1. monoclinic BaCaW2O8 (C2/m): DFT-HSE06 cell volume per atom 19.3 Å3/atom
2. monoclinic NaTaN2 (P2/c): DFT-r2SCAN cell volume per atom 11.9 Å3/atom
3. tetragonal AlTiTaO6 (P4_2nm): DFT-r2SCAN cell volume per atom 10.3 Å3/atom
4. rhombohedral Sc4ZrN4 (R-3m): DFT-r2SCAN cell volume per atom 13.1 Å3/atom
5. rhombohedral Co4Ga3Ge (R-3m): DFT-r2SCAN cell volume per atom 11.7 Å3/atom
6. triclinic Zn7BeTeSe7 (P1): DFT-r2SCAN cell volume per atom 22.6 Å3/atom
7. monoclinic HgCdP4 (Pc): r²SCAN+rVV10 cell volume per atom 22.9 Å3/atom
8. orthorhombic Ba2CaCrO6 (Cmc2_1): r²SCAN+U cell volume per atom 19.5 Å3/atom